Calculated properties

Within r²SCAN, Cd$_2$Au$_2$S$_3$ (space group P$\bar{6}$m2, No. 187) is found to have a net magnetization of 0.0 μ_B/atom.